DFT results

Calculations on Zr3Pt2Ga4 in C2/m with r2SCAN yield a platinum electric field gradient (V_zz) of 9.61 ×10²¹ V/m² and a quadrupole asymmetry parameter for platinum of 0.40.
With r2SCAN, we obtain for tetragonal Ca₅PdPt₂ in I4/mcm a platinum electric field gradient (V_zz) of -19.6 ×10²¹ V/m² and a quadrupole asymmetry parameter for platinum of 0.07.
With r2SCAN, we obtain for SrCuAu2 in R-3m a gold electric field gradient (V_zz) of 20.1 ×10²¹ V/m², a quadrupole asymmetry parameter for gold of 0.00, an unsigned quadrupole coupling constant (QCC) of Au of 266 MHz and a frequency of the uppermost Au NQR line of 133 MHz.
Calculations on rhombohedral Y₄NiIr₂ in R3̄m with r2SCAN yield an iridium electric field gradient (V_zz) of -1.71 ×10²¹ V/m² and a quadrupole asymmetry parameter for iridium of 0.00.
Calculations on CsAuNpTe3 in Cmcm with r²SCAN+rVV10 yield a gold electric field gradient (V_zz) of -5.36 ×10²¹ V/m² and a quadrupole asymmetry parameter for gold of 0.18.
Calculations on Cs6AgAu2Br3 in C2/m with r²SCAN+rVV10 yield a gold electric field gradient (V_zz) of 0.99 ×10²¹ V/m², a quadrupole asymmetry parameter for gold of 0.02, an unsigned quadrupole coupling constant (QCC) of Au of 13.1 MHz and a frequency of the uppermost Au NQR line of 6.53 MHz.
Calculations on Y2MnIr3 in R-3m with r2SCAN yield an iridium electric field gradient (V_zz) of -22.0 ×10²¹ V/m², a quadrupole asymmetry parameter for iridium of 0.90, an unsigned quadrupole coupling constant (QCC) of Ir of 435 MHz and a frequency of the uppermost Ir NQR line of 245 MHz.
With r2SCAN, we obtain for orthorhombic NiPd₃ in Cmcm a nickel electric field gradient (V_zz) of 3.51 ×10²¹ V/m², a quadrupole asymmetry parameter for nickel of 0.44, an unsigned quadrupole coupling constant (QCC) of Ni of 13.7 MHz and a frequency of the uppermost Ni NQR line of 7.09 MHz.
Calculations on tetragonal Cs₂AuF₄ in P4/mmm with r2SCAN yield a gold electric field gradient (V_zz) of 23.2 ×10²¹ V/m² and a quadrupole asymmetry parameter for gold of 0.00.
Calculations on orthorhombic Ta₂Ru₃Sn in Pmmm with r2SCAN yield a tantalum electric field gradient (V_zz) of 5.18 ×10²¹ V/m², a quadrupole asymmetry parameter for tantalum of 0.17, an unsigned quadrupole coupling constant (QCC) of Ta of 397 MHz, a frequency of the uppermost Ta NQR line of 84.8 MHz, a tin electric field gradient (V_zz) of -7.77 ×10²¹ V/m² and a quadrupole asymmetry parameter for tin of 0.82.
With r2SCAN, we obtain for monoclinic AuGe₁₃Si₁₇P in Pm a gold electric field gradient (V_zz) of -25.9 ×10²¹ V/m², a quadrupole asymmetry parameter for gold of 0.21, an unsigned quadrupole coupling constant (QCC) of Au of 342 MHz and a frequency of the uppermost Au NQR line of 172 MHz.
With r2SCAN, we obtain for monoclinic Ba₃CuGa₃ in C2/m a copper electric field gradient (V_zz) of 3.43 ×10²¹ V/m², a quadrupole asymmetry parameter for copper of 0.84, an unsigned quadrupole coupling constant (QCC) of Cu of 18.3 MHz and a frequency of the uppermost Cu NQR line of 10.1 MHz.